ScIrGa2 (Cmcm), (110) surface, 11.5 Å film by rev-vdW-DF2 -> calculated energy gap 0.00 eV